DFT results

crystal & space group & theory & volume per atom [Å³/atom] \\
\hline
Be$_5$Hf & No. 191 & r2SCAN & 10.1 \\